Simulation summary

Calculations on monoclinic ordered AlP0.5As0.5 (#8) with DFT-PBE yield a calculated band gap of 1.4 eV.
Calculations on orthorhombic cadmium zinc oxide CdZn2O3 (#36) with HSE06@PBE yield a calculated band gap of 1.8 eV.
With HSE06@PBE, we obtain for the orthorhombic ordered Ga0.5Al0.5N(100) surface (#31) (film thickness 4.8 Å) a calculated band gap of 2.7 eV.
With DFT-PBEsol, we obtain for zinc-blende GaP (F-43m) a calculated band gap of 1.5 eV. In experiments on GaP (F-43m), the band gap is 2.26 eV (zinc blende, indirect).